Simulation summary

- Σ13(510) W grain boundary with B at interstitial site 1: r2SCAN (CP2K, on a learned potential's structure) area-specific resistance (ASR) 1.018 fΩ m²
- Σ17(530) boundary in molybdenum whose interstice 3 is occupied by oxygen: LDA (CP2K, unrelaxed, minimal basis) area-specific resistance (ASR) 0.5963 fΩ m²
- a (10-15) grain boundary in Ru, second form: LDA (CP2K, unrelaxed, minimal basis) area-specific resistance (ASR) 0.4928 fΩ m²
- a (10-14) grain boundary in Ru, second form, with C in hole 2 and its roomy atom taken out: r2SCAN (our DFT code, on a learned potential's structure) area-specific resistance (ASR) 0.6958 fΩ m²
- Σ11(113) GB in rhodium: r2SCAN (our DFT code, on a learned potential's structure) area-specific resistance (ASR) 0.2037 fΩ m²
- Σ3(111) grain boundary of rhodium with solute P in interstice 1: r2SCAN (our DFT code, on a learned potential's structure) area-specific resistance (ASR) 0.9724 fΩ m²
- (10-11) Ru GB with S solute in interstitial void 1: r2SCAN (our DFT code, on a learned potential's structure) area-specific resistance (ASR) 0.6985 fΩ m²
- a Σ5(310) grain boundary in Mo with S for its roomy atom: LDA (SIESTA, on a learned potential's structure, single-ζ) area-specific resistance (ASR) 1.152 fΩ m²
- (10-11) grain boundary in Ru with O substituted at the large-volume site: LDA (SIESTA, on a learned potential's structure, single-ζ) area-specific resistance (ASR) 0.9997 fΩ m²
- Σ3 (111) twin boundary in iridium with oxygen replacing the host atom at the spacious site: LDA (SIESTA, on a learned potential's structure, single-ζ) area-specific resistance (ASR) 0.2441 fΩ m²
- Ir Σ19(331) GB with Si_i at site 1: LDA (SIESTA, on a learned potential's structure, single-ζ) area-specific resistance (ASR) 0.7293 fΩ m²
- Σ17(410) boundary in copper whose interstice 1 is occupied by sulfur: r2SCAN (our DFT code, on a learned potential's structure) area-specific resistance (ASR) 0.7021 fΩ m²